First-principles data

Crystal  Space group  Functional  Result
ordered Cd₀.₈Zn₀.₂O  Cmc2₁  HSE06  cell volume per atom 15 Å^3/atom
La₂SnO₅  C2/c  r2SCAN+rVV10  ΔHf -3.0 eV atom⁻¹
Li₂CdSnS₄  Pmn2₁  r2SCAN+rVV10  ΔHf -1.0 eV atom⁻¹
Ag₂MgGeSe₄  I4̄  r2SCAN's bands fitted to HSE06's (with spin-orbit coupling)  band gap used in the calculation (HSE06 with spin-orbit coupling) 1.52 eV
Bi₅Fe₂O₁₂  C2/m  r2SCAN+U  modulus of elasticity in shear 42 GPa; modulus of elasticity in tension 114 GPa
Zr₆FeGa₂  P6̄2m  PBEsol  ρ_calc 7.17 g/cm^3; decomposition energy (negative if stable) -13 meV atom⁻¹; density of states at the Fermi energy 1.06 per eV per atom
Sc₄Ti₃O₁₂  P1̄  r2SCAN  compression modulus 203 GPa
MgSb2Te4  R-3m  HSE06  calculated minimum direct band gap 0.77 eV; calculated Eg^SOC 0.46 eV